Calculated properties

- zinc-blende ZnS(110), with one H2S for each top Zn, a third of them split into SH and H, recoil ejection of H2S from the surface, H2S launched as a whole along the outward normal, its S having 1 bond to surface Zn and lying 0.76 Å below the outermost atom, 1.22 nm² surface cell, T = 0 K: HSE06 on r²SCAN geometries (remark: not checked against measurements) neutral H2S removal energy at frozen geometry 0.75 eV
- Ru impurity at the fcc Rh Σ9 (221)[1-10] symmetric tilt GB, substitutional at Rh site, 1.15 solute atoms/nm²: LAK + Landauer transport (remark: the same calculation in r2SCAN missed its lab check on pure metals' clean boundaries; may not be converged) solute-induced increase in specific grain boundary resistance 0.018 fΩ m², specific resistance (resistance × area) 0.415 fΩ m², average reflection probability R 48.5 %, Landauer conductance per unit area 1.170 ×10¹⁵ S/m²
- orthorhombic PbZrO3, potassium replacing lead, 4h site, CN = 8 (O), d_avg = 2.73 Å: HSE (remark: not checked against measurements) upper limit of the stable charge-state range 3 e, lowest value of q among the stable charge states -1 e
- alpha-Al2O3 [R-3c], Mg on Al's site next to Mg on Al's site, charge 0, spin 1, about Ci symmetry, nucleus: O with 4 Al at 1.87 to 2.04 Å, 2.51 Å from the atom with the most spin, mean of 2 alike: HSE ¹⁷O isotropic hyperfine coupling constant -8.22 MHz, ¹⁷O dipolar hyperfine coupling T (A∥ = a_iso + 2T) -11.5 MHz, Voronoi spin population of the atom 0.131 electrons, s contribution to the site's PAW-sphere spin magnetisation 0.003 electrons, net p-electron spin within the atom's projector augmented-wave sphere 0.117 electrons
- hexagonal GaN, iridium replacing gallium, charge -1, spin 3/2, about C3v symmetry, nucleus: Ga with 4 N at 1.90 to 1.97 Å, 3.15 Å from the atom with the most spin, mean of 3 alike: HSE CQ(⁶⁹Ga) -12.7 MHz, EFG asymmetry parameter η 0.33, Voronoi spin population of the atom 0.010 electrons, s contribution to the site's PAW-sphere spin magnetisation 0.002 electrons, net p-electron spin within the atom's projector augmented-wave sphere 0.003 electrons, d contribution to the site's PAW-sphere spin magnetisation 0.003 electrons
- non-crystalline In-Zn oxide of metal composition In:Zn = 5:1, O atom (neighbours In at 2.05 Å (which has 5 O), In at 2.21 Å (6 O), In at 2.21 Å (5 O)), sample 7, generated by quenching, no defect introduced, smeared by 1 eV, energy axis anchored to the peak position measured for ZnO: LAK with a full core hole on r²SCAN geometries (remark: such values missed their lab check; a learned potential made the glass) photon energy at which the O K-edge absorption cross section first reaches 0.25 Mb 530.94 eV, O K-edge absorption centroid position in the 528–548 eV window 538.01 eV, O K-edge XAS peak position (1st of 4 peaks) 532.8 eV, energy position of oxygen K-edge XANES peak 2 of 4 536.3 eV, energy position of peak 3 of 4 in the O K-edge absorption spectrum 540.0 eV, X-ray absorption peak energy Ep (O K edge, 4th of 4 peaks) 543.5 eV
- N_O with added F near the a-SiO2/a-InGaZnO4 interface, at a depth of 6.5 Å in amorphous InGaZnO4 from interface 1: HSE (remark: one site in one model) net spin moment of the cell at charge +5 1 μ_B, maximum on-site spin moment from Hirshfeld partitioning, on N, charge state +5 0.45 μ_B
- HfO2 [Pca21], Ti on Hf's site next to interstitial H, charge -3, C1 symmetry, atom: the defect's H, with 2 Hf and 5 O as neighbours: r²SCAN maximum eigenvalue of the atom's 3×3 on-site Hessian block (all other atoms frozen) 8.90 eV/Å², second-largest eigenvalue of the single-atom Hessian (all other atoms frozen) 7.21 eV/Å², on-site force constant along the softest direction (all other atoms fixed) 4.03 eV/Å², EZP(H) − EZP(D) in the harmonic approximation 72 meV
- AbbA-BccB-CaaC-AccA-stacked 4-layer GaS, stacking sequence read from the bottom up, capital letters denote anions: r²SCAN+rVV10 (remark: not checked against measurements) interlayer binding energy per interface 15.58 meV/Å², out-of-plane potential difference (top minus bottom, in vacuum) -20.8 mV, out-of-plane dipole moment per unit area P_2D (positive upward) -0.184 pC/m
- W(110) (clean), band of the C-H stretch of CH3 bonded to N (the lower in wavenumber of 2 such; 2 modes per cell) at the reacting site after the step SiMe3(NMe2) → SiMe3* + NMe2*, A_cell = 1.1 nm²: r²SCAN+rVV10 (remark: such values missed their lab check in r2SCAN+rVV10; the product may have lower forms) harmonic band position averaged over modes with intensities as weights 2871 1/cm, band position with Morse anharmonic correction 2714 1/cm, harmonic frequency of the deuterated isotopologue (D replacing H) 2074 1/cm
- TiAl [P4/mmm, No. 123], free-standing (111) slab, 1.85 nm thick,, orientation relative to the four-atom cell axes, thickness of 8 atomic planes: r²SCAN (remark: this method missed its lab check on elements' work functions; magnetic here, unlike the bulk, perhaps spuriously) work function 4.36 eV
- zircon-type HfSiO4, cobalt replacing hafnium, spin state with total moment 3 μB for defect charge -2 and 2 μB for defect charge -3: DD-r²SCAN (remark: such values missed their lab check) vertical excitation energy from the defect level to the CBM, initial charge state -3 1.53 eV, vertical transition energy for radiative hole capture, initial charge state -3 7.05 eV
- gaseous WOCl4(py), name: tetrachlorooxo(pyridine)tungsten: ωB97M-V//ωB97X-D3(BJ) (remark: not checked against measurements) vertical ionisation energy (VIE) 10.25 eV, adiabatic ionisation potential (AIP) 9.40 eV, EA_vert 3.13 eV, VDE (anion) 3.63 eV
- Ir(111) (clean), band of the symmetric C-H stretch of CH3 bonded to Pt (3 modes per cell) at the reacting site after the step Pt(MeCp)Me3 → C9H15Pt* + H* (Pt(MeCp)Me3 dissociates at a C-H bond of the ring's methyl), A_cell = 1.0 nm²: rev-vdW-DF2 (remark: the product may have lower forms) mean bond distance of the stretching bonds 1.100 Å
- unmodified nickel (111), ordered monolayer of the phosphonic acid C8H19O3P (R-PO(OH)2 → RPO3* + H2, R = octyl), packing density 3.85 molecules/nm², 1 per supercell: optB88-vdW on rev-vdW-DF2 geometries (remark: not checked against measurements; uncertain by about 0.2 μB) adsorbate-induced shift in the spin moment of the FM slab 0.6 μB per molecule
- single V atom adsorbed on the Cl-passivated Si(100)-2×1 surface with one Cl per dimer atom: GGA-PBEsol (remark: the same calculation in r2SCAN+rVV10 missed its lab check on metal adatoms; the adatom is metastable, as it's lower once it enters or rearranges the surface) adsorption energy referenced to the isolated gas-phase atom (negative if bound) -3.956 eV
- B1 MgO, lithium replacing magnesium, charge -1, atom: O with 5 Mg at 2.04 to 2.07 Å and 1 Li at 2.16 Å, 2.2 Å from the defect: r²SCAN ground-state Bader charge of O -1.66 e, change in O Bader charge relative to the perfect crystal 0.01 e
- non-crystalline In-Ga oxide of metal composition In:Ga = 3:1, In atom (bonded to 6 O at 2.12 to 2.36 Å) (the higher in coupling of 2 such), pristine structure from quench run 6: HSE06 on r²SCAN geometries (remark: such values missed their lab check, which had only other elements; a learned potential made the glass) nuclear quadrupole interaction constant C_Q(¹¹⁵In) -133 MHz
- non-crystalline Ga-Zn oxide of metal composition Ga:Zn = 1:2, Ga atom (bonded to 4 O; to 5 O without the defect; 3.56 Å from the defect) at an O vacancy (charge +2; the missing O was bonded to 1 Ga and 2 Zn; nearest metals Zn at 1.8 Å, Ga at 1.9 Å, Zn at 2.2 Å, Ga at 3.1 Å and Zn at 3.4 Å): LAK on r²SCAN geometries (remark: such values missed their lab check; a learned potential made the glass; includes a lasting rearrangement of the glass) C_Q(⁷¹Ga) -12.9 MHz
- reaction Ti(CH3)2(Cp)* → Ti(CH3)(Cp)* + CH3* on Si/Ti-terminated Ti5Si3(0001): rev-vdW-DF2 (remark: this method puts whole depositions too far uphill; the program warned about an electronic state) reaction energy for separately adsorbed reactants and products -0.91 eV
- the aqueous oxidation of the Ge-Sn bond of GeF3-SnH3 (a cluster model of GeSn) by H2O2, 3 further explicit waters, etchant at 1 mol/L, multistep oxidation: ωB97M-V/SMD//B3LYP-D4 (remark: this method missed its lab check) free-energy difference at 25 °C (first intermediate, an adduct, minus separated reactants) 29.7 kJ mol⁻¹, Gibbs energy of the second transition state relative to the separated reactants (Sn-O forms, Ge-Sn breaks and Ge-O breaks, 25 °C) 74.5 kJ/mol, second-intermediate free energy ΔG measured from the separate reactants at 25 °C (bond ruptured, nothing bound in its place) 21.1 kJ mol⁻¹, Gibbs energy of the third transition state relative to the separated reactants (Sn-O forms and Sn-O breaks, 25 °C) 54.0 kJ/mol, G(Int3) − G(separated reactants), bond broken, nothing in its place, 25 °C 33.5 kJ mol⁻¹
- amorphous indium gallium zinc oxide with an atomic ratio of In:Ga:Zn = 1:1:4, O atom (bonded to 1 In and 3 Zn at 1.87 to 2.24 Å), pristine structure from quench run 5: r²SCAN (remark: such values missed their lab check; a learned potential made the glass; the sign means little, as η is near 1) ¹⁷O QCC (C_Q) 1.97 MHz, EFG asymmetry parameter η 0.96
- V_N carrying 2 extra H atoms near the Si3N4 interface with the polar faces of GaN, 1.4 Å from the Si3N4/Ga-face GaN(0001) interface (interface 1), on the GaN side: HSE (remark: one site in one model; the passivant doesn't stay bonded at the defect; its depth differs with its charge) net spin moment of the cell at charge +2 1 μ_B, maximum on-site spin moment from Hirshfeld partitioning, on Ga, charge state +2 0.22 μ_B
- additional He atom in a-Ta36Si14N50, in one cell, at the highest saddle of the easiest endless path, with nearby atoms Si 1.85, N 1.93, N 2.03, Si 2.11, Ta 2.63, Ta 2.69 Å away, without zero-point energy: PBEsol on rescaled r²SCAN geometries (remark: not checked against measurements; the glass itself settled at a site, which makes this unsure; a most stable site has a host atom moved to another place, and a lower one may have been missed; for H in metallic glasses such barriers are mostly above the measured ones; a learned potential made the glass) activation energy for diffusion 1.75 eV
- adsorbate-free In2O3(111) in the bixbyite structure, surface O atom (bonded to In, and to W of the adsorbate; 1.0 Å above the adsorbate-free surface's top heavy atom) beside reacted WF6 (split into F5W (on In and O) and F (on In)), 0.56 nm⁻² coverage: r²SCAN on r²SCAN+rVV10 geometries (remark: other products may be lower; less sure, as electrons probably drifted into a level that the hole pulls down) QTAIM charge of O in the presence of the core hole, including the hole's charge -0.61 e
- HfZrO4 [Pc], La on Zr's site next to Ti on Hf's site, an ordered alloy, in its lowest form at each charge: r²SCAN (remark: the pair may not be bound; the supercell may bias an open shell's anisotropy; not checked against measurements) gradient of formation energy against tensile biaxial strain, (001) plane, charge -3, p-type limit (EF at VBM) -257 meV/%, formation energy change per unit tensile strain under [100] uniaxial stress, q = -3, EF at the valence band maximum -7 meV/%
- OH-terminated SiO2(101) (α-cristobalite, single silanols, 4.9 OH nm⁻²), etch step (*CH2)SiF2(CH3) + HF(g) + NH3(g) → *CH3 + NH3(g) + SiF3(CH3)(g) (HF breaking the last Si-C back bond, with NH3 as the proton's relay), 1.63 nm² slab model: r²SCAN+rVV10 (remark: not checked against measurements; a proton is already shared or passed in the adsorbed state) co-adsorption energy of the two reactant molecules (negative if bound) -1.79 eV
- beta-Ga2O3 [C2/m, No. 12], hafnium replacing gallium paired with a missing gallium atom, Ga sites: CN = 4 to O, d_avg = 1.84 Å, and CN = 4 to O, d_avg = 1.84 Å, M = 2 μB (q = 0), 1 μB (q = -1): DD-r²SCAN (remark: it has rearranged away from the named sites; one charge is never the lowest (negative U); such values missed their lab check) classical (Franck-Condon) emission energy for radiative electron capture at charge 0 1.40 eV, vertical excitation energy from the defect level to the CBM, initial charge state -1 4.17 eV
- Cu(100) (clean surface), O atom (bonded to H and C, and to 2 Cu of the surface) of intact adsorbed iPrOH, 0.99 nm⁻² coverage: RPBE ΔSCF on r²SCAN+rVV10 geometries (remark: not checked against measurements) core-level O 1s binding-energy shift (relative to O bonded to H and C in gaseous iPrOH, after adding the adsorbate-free surface's work function) -0.75 eV
- 4H-SiC, arsenic replacing silicon paired with a carbon interstitial, 4H polytype, charge -1, C1 symmetry, atom: the defect's C, with 1 C, 1 As and 2 Si as neighbours: r²SCAN highest local vibrational mode (LVM) frequency with only this atom allowed to move 1142 1/cm, Einstein-oscillator wavenumber ν̃_E for one atom vibrating along its second-stiffest axis in an otherwise rigid lattice 828 1/cm, ν̃_E (softest axis, all other atoms fixed) 343 1/cm
- gas-phase W(CO)3(PH3) fragmentation yielding W(CO)2(PH3) and CO: CCSD(T)//ωB97X-D3(BJ) (remark: not checked against measurements) D_0 2.22 eV
- Sc substituting for one Si atom at a depth of 4.1 Å in Si-terminated NbSi2(10-12): r²SCAN+rVV10 on rescaled rev-vdW-DF2 geometries (remark: the same calculation in rev-vdW-DF2 missed its lab check on pure metals) E_f(Sc_Si) with respect to solid Sc and Si 1.31 eV